Task: estimate the RPBE result for Pt diffusion along the symmetrical [1-10] tilt boundary (Σ = 3, (111) boundary plane) in face-centred cubic Cu (remark: the same calculation in r2SCAN missed its lab check).
Answer: energy penalty for substitutional occupancy by Pt relative to its most stable state there 0.00 eV and relative stability of the Pt_Cu–V_Cu pair (energy above the most stable Pt state there) 0.99 eV